Computed values

formula & space group & system & method & remark & result \\
\hline
hexagonal MoSe₄W & P6̄m2, No. 187 & Fe at the W position, 1/4 substitution & DFT-HSE06 & doubtful: the k-points may have missed a band edge, or a crossing of bands & calculated HOMO-LUMO energy gap ΔE_HL 0.108 eV \\
trigonal Hg₅Te₆Zn & P3m1, No. 156 & - & vdW-DF2 & - & calculated HOMO-LUMO energy gap ΔE_HL 0.000 eV \\
cubic BIn₃N₄ & P4̄3m, No. 215 & neutral H at an interstitial site, 64-atom host supercell & DFT-r2SCAN & - & calculated HOMO-LUMO energy gap ΔE_HL 0.000 eV \\
triclinic As₆Ga₇InP₂ & P1, No. 1 & neutral As-site vacancy (site 1 of 6), 32-atom host supercell & DFT-HSE06 & - & calculated HOMO-LUMO energy gap ΔE_HL 0.000 eV \\
monoclinic AlAs₂In₃Sb₂ & Cm, No. 8 & Te at the Sb position (site 3 of 4), 1/8 substitution & DFT-r2SCAN & - & calculated HOMO-LUMO energy gap ΔE_HL 0.000 eV \\
monoclinic As₅Ga₄In₂Sb & Pm, No. 6 & neutral As-site vacancy (site 2 of 5), 48-atom host supercell & DFT-HSE06 & doubtful & calculated HOMO-LUMO energy gap ΔE_HL 0.000 eV \\
trigonal InSb (indium(III) antimonide) & P3m1, No. 156 & Te at the In position, 1/18 substitution & DFT-HSE06 & doubtful & calculated HOMO-LUMO energy gap ΔE_HL 0.111 eV; M_tot per cell 1 Bohr magnetons \\
CdHgSeTe & P-4m2 & I substituting for Te (next to 4 Hg), 1 in 8 & DFT-PBEsol & - & calculated HOMO-LUMO energy gap ΔE_HL 0.000 eV \\
SrSi2-type barium disilicide & - & - & DFT-r2SCAN & - & calculated HOMO-LUMO energy gap ΔE_HL 0.181 eV \\
orthorhombic BrCl₃Zn₂ & Pmm2, No. 25 & Sb at the Zn position (next to 2 Br and 2 Cl), 1/8 substitution & PBEsol+D3(BJ) & - & calculated HOMO-LUMO energy gap ΔE_HL 0.816 eV \\
monoclinic Ge₄S₂SnTe₃ & Cm, No. 8 & neutral Te-site vacancy (site 1 of 3), 30-atom host supercell & DFT-HSE06 & - & calculated HOMO-LUMO energy gap ΔE_HL 0.000 eV \\
beta-germanium(IV) nitride & - & Cu at the Ge position, 1/18 substitution & CAM-B3LYP & - & calculated HOMO-LUMO energy gap ΔE_HL 4.040 eV; M_tot per cell 3 Bohr magnetons; maximum spin magnetic moment on a single atom 0.837 Bohr magnetons \\
monoclinic CeKS₄Si & P2₁, No. 4 & P at the S position (site 2 of 4), with 12.5% phosphorus & DFT-PBEsol & - & calculated HOMO-LUMO energy gap ΔE_HL 0.000 eV \\
monoclinic Cr₂O₈RbSc & C2/m, No. 12 & neutral interstitial Cr, 36-atom host supercell & evGW@r2SCAN & - & calculated HOMO-LUMO energy gap ΔE_HL 2.688 eV \\
tetragonal hafnia & - & W at the Hf position, with 25% tungsten & r2SCAN+rVV10 & - & calculated HOMO-LUMO energy gap ΔE_HL 1.774 eV \\
wolframite-type ScTaO4 & P2/c & As substituting for O (next to 2 Sc and 1 Ta), 1 in 16 & DFT-r2SCAN & - & calculated HOMO-LUMO energy gap ΔE_HL 1.063 eV \\
trigonal MnNiO₈Se₂ & P3̄m1, No. 164 & - & DFT (LDA) & not the ground state & calculated HOMO-LUMO energy gap ΔE_HL 0.000 eV \\
orthorhombic Al₈AsP₇ & Amm2, No. 38 & neutral P-site vacancy (site 2 of 5), 32-atom host supercell & DFT-r2SCAN & - & calculated HOMO-LUMO energy gap ΔE_HL 0.000 eV \\
trigonal BaCo₂O₈P₂ & P3̄, No. 147 & neutral P-site vacancy, 39-atom host supercell & DFT-r2SCAN & - & calculated HOMO-LUMO energy gap ΔE_HL 0.150 eV \\
KAgRuCl6 & P312 & neutral He interstitial, 27-atom cell & CAM-B3LYP & - & calculated HOMO-LUMO energy gap ΔE_HL 4.229 eV; M_tot per cell 6 Bohr magnetons; maximum spin magnetic moment on a single atom 1.566 Bohr magnetons \\
trigonal Cl₆LiRb₂Ti & P3̄m1, No. 164 & - & LC-ωPBE & - & calculated HOMO-LUMO energy gap ΔE_HL 8.575 eV; maximum spin magnetic moment on a single atom 0.874 Bohr magnetons \\
monoclinic Al₃Ga₄N₃P₄ & Cm, No. 8 & neutral Al-site vacancy (next to 1 N), 42-atom host supercell & BEEF-vdW & - & calculated HOMO-LUMO energy gap ΔE_HL 0.000 eV \\
In3Al3As4Sb2 & P2 & Mg substituting for In (next to 2 As and 2 Sb), 1 in 6 & DFT-HSE06 & - & calculated HOMO-LUMO energy gap ΔE_HL 0.000 eV \\
M-YTaO4 & C2/c & Al substituting for Ta, 1 in 4 & DD-RSH-CAM & - & calculated HOMO-LUMO energy gap ΔE_HL 3.963 eV; M_tot per cell 2 Bohr magnetons; maximum spin magnetic moment on a single atom 0.805 Bohr magnetons \\
MnMoO₆Te & - & N at the O position (3-fold site) in a sheet, 1/24 substitution & DFT-HSE06 & not the ground state & calculated HOMO-LUMO energy gap ΔE_HL 1.273 eV; M_tot per cell 19 Bohr magnetons; maximum spin magnetic moment on a single atom 4.352 Bohr magnetons \\
orthorhombic BGa₃NP₃ & Amm2, No. 38 & neutral Ga-site vacancy (next to 1 N), 32-atom host supercell & DFT-r2SCAN & - & calculated HOMO-LUMO energy gap ΔE_HL 0.000 eV \\
In4Ga4PSb7 & Pm & Ge substituting for Ga (site 1 of 4), 1 in 8 & DFT-HSE06 & - & calculated HOMO-LUMO energy gap ΔE_HL 0.000 eV \\
monoclinic CaH₆N₃Rb & C2/c, No. 15 & neutral H-site vacancy (site 2 of 3), 44-atom host supercell & DFT-HSE06 & - & calculated HOMO-LUMO energy gap ΔE_HL 2.521 eV; M_tot per cell 1 Bohr magnetons; maximum spin magnetic moment on a single atom 0.293 Bohr magnetons \\
Hf₃S₃Se₂Te & - & neutral S-on-Se antisite defect (site 1 of 2) in a sheet, 27-atom host supercell & DFT-PBEsol & - & calculated HOMO-LUMO energy gap ΔE_HL 0.000 eV \\
monoclinic Ge₄Si₅Sn₃ & Pm, No. 6 & - & DFT (LDA) & - & calculated HOMO-LUMO energy gap ΔE_HL 0.000 eV \\
rhombohedral GaS (gallium(II) sulfide) & R3̄m, No. 166 & Ti at the Ga position, with 25% titanium & PBE0 & - & calculated HOMO-LUMO energy gap ΔE_HL 0.000 eV \\
tetragonal AsIn₄P₂Sb & P4̄m2, No. 115 & - & SCAN+rVV10 & - & calculated HOMO-LUMO energy gap ΔE_HL 0.000 eV \\